{"compound": "W", "space_group": "Im-3m", "system": "free-standing 1.19 nm diameter [111] nanowire, 19 atoms per repeat, 300 K, current along the wire", "method": "DFT (r2SCAN)", "remark": "not checked against measurements", "ballistic Landauer conductance [G₀]": 17.2, "Sharvin conductance per unit area [×10¹⁵ S/m²]": 1.21, "ballistic conductance per unit area relative to bulk": 1.45, "ratio of electrical conductivity to that of the bulk for a common constant relaxation time": 0.892}
{"compound": "tetragonal AsNb", "space_group": "No. 109", "system": "free-standing [110] NW (diameter 0.8 nm), 14 atoms per unit cell, composition Nb7As7, T = 300 K, transport along the wire axis", "method": "RPBE on rescaled r²SCAN geometries", "remark": "not checked against measurements; partly reconstructed from the ideal cut", "ballistic Landauer conductance [G₀]": 2.34, "Sharvin conductance per unit area [×10¹⁵ S/m²]": 0.354, "ballistic conductance per unit area relative to bulk": 5.87, "ratio of electrical conductivity to that of the bulk for a common constant relaxation time": 3.87}
{"compound": "Cu", "space_group": "Fm-3m", "system": "free-standing 1.15 nm diameter [110] nanowire, 23 atoms per repeat, 300 K, current along the wire", "method": "PBEsol on rescaled r²SCAN geometries", "remark": "not checked against measurements", "ballistic Landauer conductance [G₀]": 14.5, "Sharvin conductance per unit area [×10¹⁵ S/m²]": 1.09, "ballistic conductance per unit area relative to bulk": 0.918, "ratio of electrical conductivity to that of the bulk for a common constant relaxation time": 0.807}
{"compound": "tetragonal Al2Cu", "space_group": "No. 140", "system": "free-standing [100] NW (diameter 1.48 nm), 72 atoms per unit cell, composition Al48Cu24, T = 300 K, transport along the wire axis", "method": "RPBE on rescaled r²SCAN geometries", "remark": "not checked against measurements; partly reconstructed from the ideal cut; the k-mesh may miscount a channel", "ballistic conductance at E − EF = -0.2 eV [G₀]": 10.9, "ballistic conductance at E − EF = -0.1 eV [G₀]": 12.6, "ballistic conductance at E − EF = +0.1 eV [G₀]": 11.4, "ballistic conductance at E − EF = +0.2 eV [G₀]": 10.6}
{"compound": "tetragonal Mo2N", "space_group": "No. 141", "system": "free-standing [100] NW (diameter 0.46 nm), 6 atoms per unit cell, composition Mo4N2, T = 300 K, transport along the wire axis", "method": "DFT (r2SCAN)", "remark": "not checked against measurements; magnetic here, unlike the bulk, perhaps spuriously; another spin state competes", "ballistic Landauer conductance [G₀]": 2.31, "Sharvin conductance per unit area [×10¹⁵ S/m²]": 1.06, "ballistic conductance per unit area relative to bulk": 1.15, "ratio of electrical conductivity to that of the bulk for a common constant relaxation time": 1.57, "G↑/(G↑ + G↓) in the ballistic limit (↑ = majority spin) [%]": 43}
{"compound": "cubic Ir", "space_group": "No. 225", "system": "free-standing [111] NW (diameter 0.81 nm), 24-atom repeat unit, axial transport at 300 K", "method": "RPBE on rescaled r²SCAN geometries", "remark": "not checked against measurements; functionals differ widely on its moments; the k-mesh may miscount a channel; very sensitive to the Fermi level", "ballistic conductance at E − EF = -0.2 eV [G₀]": 4.74, "ballistic conductance at E − EF = -0.1 eV [G₀]": 4.21, "ballistic conductance at E − EF = +0.1 eV [G₀]": 2.80, "ballistic conductance at E − EF = +0.2 eV [G₀]": 3.27}
{"compound": "cubic CoSi", "space_group": "No. 198", "system": "free-standing [111] NW (diameter 0.59 nm), 20 atoms per unit cell, composition Co10Si10, T = 300 K, transport along the wire axis", "method": "PBEsol on rescaled r²SCAN geometries", "remark": "not checked against measurements; a lower magnetic state may have been missed", "ballistic conductance at E − EF = -0.2 eV [G₀]": 2.13, "ballistic conductance at E − EF = -0.1 eV [G₀]": 1.82, "ballistic conductance at E − EF = +0.1 eV [G₀]": 1.72, "ballistic conductance at E − EF = +0.2 eV [G₀]": 1.55}
{"compound": "hexagonal Ru", "space_group": "No. 194", "system": "free-standing [10-10] NW (diameter 0.86 nm), 20-atom repeat unit, axial transport at 300 K", "method": "RPBE on rescaled r²SCAN geometries", "remark": "not checked against measurements; functionals differ widely on its moments", "ballistic conductance at E − EF = -0.2 eV [G₀]": 6.07, "ballistic conductance at E − EF = -0.1 eV [G₀]": 6.31, "ballistic conductance at E − EF = +0.1 eV [G₀]": 6.68, "ballistic conductance at E − EF = +0.2 eV [G₀]": 6.10}
{"compound": "cubic NTi", "space_group": "No. 225", "system": "free-standing [100] NW (diameter 0.59 nm), 12 atoms per unit cell, composition Ti6N6, T = 300 K, transport along the wire axis", "method": "RPBE on rescaled r²SCAN geometries", "remark": "not checked against measurements", "ballistic conductance at E − EF = -0.2 eV [G₀]": 4.07, "ballistic conductance at E − EF = -0.1 eV [G₀]": 4.84, "ballistic conductance at E − EF = +0.1 eV [G₀]": 4.20, "ballistic conductance at E − EF = +0.2 eV [G₀]": 3.81}
{"compound": "PtSi", "space_group": "Pnma", "system": "free-standing 0.46 nm diameter [010] nanowire, 4 atoms per repeat, as Pt2Si2, 300 K, current along the wire", "method": "RPBE on rescaled r²SCAN geometries", "remark": "not checked against measurements; the relaxation wasn't fully converged; functionals differ widely on its moments; its moments gain little, and may vanish with more k-points", "ballistic conductance at E − EF = -0.2 eV [G₀]": 2.49, "ballistic conductance at E − EF = -0.1 eV [G₀]": 2.55, "ballistic conductance at E − EF = +0.1 eV [G₀]": 3.29, "ballistic conductance at E − EF = +0.2 eV [G₀]": 3.50}
{"compound": "PtAl", "space_group": "P213", "system": "free-standing 0.75 nm diameter [111] nanowire, 26 atoms per repeat, as Al13Pt13, 300 K, current along the wire", "method": "PBEsol + non-self-consistent spin-orbit coupling on rescaled r²SCAN geometries", "remark": "not checked against measurements; partly reconstructed from the ideal cut; very sensitive to the Fermi level", "ballistic Landauer conductance [G₀]": 1.82, "Sharvin conductance per unit area [×10¹⁵ S/m²]": 0.317, "ballistic conductance per unit area relative to bulk": 1.57, "ratio of electrical conductivity to that of the bulk for a common constant relaxation time": 1.03}
{"compound": "Co", "space_group": "Fm-3m", "system": "free-standing 0.56 nm diameter [111] nanowire, 14 atoms per repeat, 300 K, current along the wire", "method": "DFT (PBEsol)", "remark": "not checked against measurements; a lower magnetic state may have been missed; very sensitive to the Fermi level", "ballistic conductance at E − EF = -0.2 eV [G₀]": 2.22, "ballistic conductance at E − EF = -0.1 eV [G₀]": 1.03, "ballistic conductance at E − EF = +0.1 eV [G₀]": 3.32, "ballistic conductance at E − EF = +0.2 eV [G₀]": 3.88}
{"compound": "cubic AlIr", "space_group": "No. 221", "system": "free-standing [100] NW (diameter 1.85 nm), 60 atoms per unit cell, composition Al30Ir30, T = 300 K, transport along the wire axis", "method": "RPBE on rescaled r²SCAN geometries", "remark": "not checked against measurements; the k-mesh may miscount a channel", "ballistic Landauer conductance [G₀]": 22.0, "Sharvin conductance per unit area [×10¹⁵ S/m²]": 0.619, "ballistic conductance per unit area relative to bulk": 1.79, "ratio of electrical conductivity to that of the bulk for a common constant relaxation time": 1.48}
{"compound": "cubic Al3Sc", "space_group": "No. 221", "system": "free-standing [100] NW (diameter 0.65 nm), 8 atoms per unit cell, composition Al6Sc2, T = 300 K, transport along the wire axis", "method": "PBEsol on rescaled r²SCAN geometries", "remark": "not checked against measurements", "ballistic conductance at E − EF = -0.2 eV [G₀]": 2.69, "ballistic conductance at E − EF = -0.1 eV [G₀]": 3.76, "ballistic conductance at E − EF = +0.1 eV [G₀]": 2.32, "ballistic conductance at E − EF = +0.2 eV [G₀]": 2.99}
{"compound": "cubic Ta", "space_group": "No. 229", "system": "free-standing [100] NW (diameter 0.46 nm), 3-atom repeat unit, axial transport at 300 K", "method": "RPBE on rescaled r²SCAN geometries", "remark": "not checked against measurements; functionals differ widely on its moments", "ballistic conductance at E − EF = -0.2 eV [G₀]": 3.86, "ballistic conductance at E − EF = -0.1 eV [G₀]": 3.48, "ballistic conductance at E − EF = +0.1 eV [G₀]": 2.13, "ballistic conductance at E − EF = +0.2 eV [G₀]": 1.06}
{"compound": "cubic RhSi", "space_group": "No. 198", "system": "free-standing [100] NW (diameter 0.59 nm), 10 atoms per unit cell, composition Rh5Si5, T = 300 K, transport along the wire axis", "method": "PBEsol on rescaled r²SCAN geometries", "remark": "not checked against measurements; partly reconstructed from the ideal cut", "ballistic Landauer conductance [G₀]": 1.00, "Sharvin conductance per unit area [×10¹⁵ S/m²]": 0.284, "ballistic conductance per unit area relative to bulk": 2.89, "ratio of electrical conductivity to that of the bulk for a common constant relaxation time": 6.10}
{"compound": "orthorhombic IrSi", "space_group": "No. 62", "system": "free-standing [010] NW (diameter 0.74 nm), 10 atoms per unit cell, composition Ir5Si5, T = 300 K, transport along the wire axis", "method": "PBEsol on rescaled r²SCAN geometries", "remark": "not checked against measurements; functionals differ widely on its moments; its moments gain little, and may vanish with more k-points", "ballistic Landauer conductance [G₀]": 3.90, "Sharvin conductance per unit area [×10¹⁵ S/m²]": 0.700, "ballistic conductance per unit area relative to bulk": 1.01, "ratio of electrical conductivity to that of the bulk for a common constant relaxation time": 0.691}
{"compound": "cubic Ag", "space_group": "No. 225", "system": "free-standing [100] NW (diameter 1.55 nm), 45-atom repeat unit, axial transport at 300 K", "method": "PBEsol on rescaled r²SCAN geometries", "remark": "not checked against measurements", "ballistic conductance at E − EF = -0.2 eV [G₀]": 16.5, "ballistic conductance at E − EF = -0.1 eV [G₀]": 17.3, "ballistic conductance at E − EF = +0.1 eV [G₀]": 19.6, "ballistic conductance at E − EF = +0.2 eV [G₀]": 16.6}
{"compound": "cubic CoSi2", "space_group": "No. 225", "system": "free-standing [100] NW (diameter 1.2 nm), 48 atoms per unit cell, composition Co16Si32, T = 300 K, transport along the wire axis", "method": "PBEsol on rescaled r²SCAN geometries", "remark": "not checked against measurements; functionals differ widely on its moments; its moments gain little, and may vanish with more k-points", "ballistic Landauer conductance [G₀]": 4.18, "Sharvin conductance per unit area [×10¹⁵ S/m²]": 0.287, "ballistic conductance per unit area relative to bulk": 0.356, "ratio of electrical conductivity to that of the bulk for a common constant relaxation time": 0.118}
{"compound": "cubic NZr", "space_group": "No. 225", "system": "free-standing [111] NW (diameter 0.44 nm), 10 atoms per unit cell, composition Zr5N5, T = 300 K, transport along the wire axis", "method": "PBEsol on rescaled r²SCAN geometries", "remark": "not checked against measurements", "ballistic conductance at E − EF = -0.2 eV [G₀]": 0.251, "ballistic conductance at E − EF = -0.1 eV [G₀]": 0.154, "ballistic conductance at E − EF = +0.1 eV [G₀]": 0.117, "ballistic conductance at E − EF = +0.2 eV [G₀]": 0.397}
{"compound": "tetragonal AsTa", "space_group": "No. 109", "system": "free-standing [100] NW (diameter 0.8 nm), 10 atoms per unit cell, composition Ta5As5, T = 300 K, transport along the wire axis", "method": "DFT (r2SCAN)", "remark": "not checked against measurements", "ballistic Landauer conductance [G₀]": 2.04, "Sharvin conductance per unit area [×10¹⁵ S/m²]": 0.314, "ballistic conductance per unit area relative to bulk": 7.68, "ratio of electrical conductivity to that of the bulk for a common constant relaxation time": 8.92}
{"compound": "cubic AlNi", "space_group": "No. 221", "system": "free-standing [100] NW (diameter 0.46 nm), 4 atoms per unit cell, composition Al2Ni2, T = 300 K, transport along the wire axis", "method": "PBEsol on rescaled r²SCAN geometries", "remark": "not checked against measurements; the relaxation wasn't fully converged; its moments gain little, and may vanish with more k-points", "ballistic Landauer conductance [G₀]": 4.32, "Sharvin conductance per unit area [×10¹⁵ S/m²]": 2.04, "ballistic conductance per unit area relative to bulk": 2.05, "ratio of electrical conductivity to that of the bulk for a common constant relaxation time": 1.41, "G↑/(G↑ + G↓) in the ballistic limit (↑ = majority spin) [%]": 57}
{"compound": "tetragonal NbP", "space_group": "No. 109", "system": "free-standing [100] NW (diameter 0.99 nm), 16 atoms per unit cell, composition Nb8P8, T = 300 K, transport along the wire axis", "method": "RPBE on rescaled r²SCAN geometries", "remark": "not checked against measurements; another spin state competes", "ballistic Landauer conductance [G₀]": 3.74, "Sharvin conductance per unit area [×10¹⁵ S/m²]": 0.374, "ballistic conductance per unit area relative to bulk": 6.03, "ratio of electrical conductivity to that of the bulk for a common constant relaxation time": 2.65, "G↑/(G↑ + G↓) in the ballistic limit (↑ = majority spin) [%]": 71}
{"compound": "cubic AlRh", "space_group": "No. 221", "system": "free-standing [111] NW (diameter 0.44 nm), 6 atoms per unit cell, composition Al3Rh3, T = 300 K, transport along the wire axis", "method": "RPBE on rescaled r²SCAN geometries", "remark": "not checked against measurements; its moments gain little, and may vanish with more k-points", "ballistic Landauer conductance [G₀]": 1.86, "Sharvin conductance per unit area [×10¹⁵ S/m²]": 0.911, "ballistic conductance per unit area relative to bulk": 2.14, "ratio of electrical conductivity to that of the bulk for a common constant relaxation time": 1.08, "G↑/(G↑ + G↓) in the ballistic limit (↑ = majority spin) [%]": 54}